Calculations on ordered Hf2In0.5Al0.5 (space group P-6m2, no. 187) with WC (remark: doubtful: it includes the strain energy of another functional's geometry) yield an enthalpy of formation of -0.2 eV atom⁻¹.
With PBEsol, we obtain for Ca2Br7Cl (space group P1) a calculated band gap Eg of 1.9 eV.
With MACE-MPA-0 (machine-learned potential), we obtain for Ba2Y2LiAg3 (space group I4mm) a lowest zone-centre optic mode frequency (negative when imaginary) of 39.36 cm⁻¹.
With LAK, we obtain for GaAl3As2BiSb (space group Cm, no. 8) an effective mass of electrons of 0.12 mₑ.
Calculations on CaWO4 (space group I41/a) (+3% uniaxial strain along [001], other dimensions held) with PBEsol yield a lowest zone-centre optic mode frequency (negative when imaginary) of 72.28 cm⁻¹.
Calculations on CaCu2GeSi (space group I4mm, no. 107) with BLYP yield a V/N of 18 Å³ per atom.
Calculations on NiIn2SnBi (space group P3m1, no. 156) with revTPSS yield a DOS near EF (about ±0.2 eV) of 0.499 states/eV per atom.
With PBEsol, we obtain for Ti6HfAl (space group P-6m2, no. 187) ((0001) biaxial strain, ε = +1%) a lowest zone-centre optic mode frequency (negative when imaginary) of 93.53 cm⁻¹.
With MACE-MPA-0 (machine-learned potential), we obtain for TiCoRhCu (space group F-43m, no. 216) a lowest zone-centre optic mode frequency (negative when imaginary) of 181.4 cm⁻¹.
Calculations on L12 MnPt3 (space group Pm-3m) (+1% biaxial strain in the (111) plane) with r2SCAN yield a lowest zone-centre optic mode frequency (negative when imaginary) of 113.6 cm⁻¹.
Calculations on ordered BeS0.5Te0.5 (space group I-42d, no. 122) ((001) biaxial strain, ε = +1.2%) with HSE06 yield a calculated lowest direct bandgap of 2.864 eV.
Calculations on ZnHgSi2O6 (space group R3, no. 146) with PBEsol yield an incompressibility of 236 GPa.
Calculations on ScGaCO (space group R-3m, no. 166) with PBEsol yield a V/N of 12 Å³ per atom.
With GW (G₀W₀@r2SCAN), we obtain for AlGeO3 (space group P-31m, no. 162) (at 10 GPa) a calculated lowest direct bandgap of 7.012 eV.
Calculations on Ba4AsSe2Cl (space group P2/m, no. 10) with PBEsol yield a V/N of 35 Å³ per atom.
Calculations on Cs2ZnGeCl6 (space group Fm-3m, no. 225) with HISS yield a G_VRH of 16.63 GPa, a Young's modulus E in the Hill approximation of 43.16 GPa, a polycrystalline Poisson's ratio ν (Hill average) of 0.298, a longitudinal wave velocity of the polycrystalline aggregate of 3.916 km s⁻¹, a polycrystalline transverse sound velocity of 2.102 km s⁻¹ and an elastic-constant Debye temperature TD of 232.4 K.